{"formula": "Sr5GeSi2", "sg": "I4/mcm", "xc": "r2SCAN", "resistivity × MFP, worst axis [×10⁻¹⁶ Ω m²]": 483}
{"formula": "Y3RuIn3Si2", "sg": "P-62m", "xc": "r2SCAN", "resistivity × MFP, worst axis [×10⁻¹⁶ Ω m²]": 44.8}
{"formula": "Ni2RhPt9", "sg": "P4/mmm", "xc": "r2SCAN", "resistivity × MFP, worst axis [×10⁻¹⁶ Ω m²]": 7.92, "transport spin polarisation [%]": -19}
{"formula": "Zr4Ga2CN", "sg": "P-3m1", "xc": "r2SCAN", "resistivity × MFP, worst axis [×10⁻¹⁶ Ω m²]": 30.6}
{"formula": "Ti2GeSi", "sg": "Amm2", "xc": "r2SCAN", "resistivity × MFP, worst axis [×10⁻¹⁶ Ω m²]": 31.4}
{"formula": "Sr3Mg7Ga4", "sg": "C2/m", "xc": "r2SCAN", "resistivity × MFP, worst axis [×10⁻¹⁶ Ω m²]": 27.5}
{"formula": "Hf2Ga3", "sg": "Fdd2", "xc": "r2SCAN", "resistivity × MFP, worst axis [×10⁻¹⁶ Ω m²]": 25.7}
{"formula": "Zr2Co3Ge2", "sg": "R3m", "xc": "r2SCAN", "resistivity × MFP, worst axis [×10⁻¹⁶ Ω m²]": 32.2}